First-principles data

monoclinic Ag2Au2Sn (Cm, No. 8) by r2SCAN+rVV10 (remark: doubtful: it includes the strain energy of another functional's geometry) => energy relative to the composition-weighted average of Ag4Sn and Au4Sn in their I4/m forms -45.65 meV/atom
Ag3AuSn (Cm) by r2SCAN-L (remark: doubtful: it includes the strain energy of another functional's geometry) => energy relative to the composition-weighted average of Ag4Sn and Au4Sn in their I4/m forms -32.20 meV/atom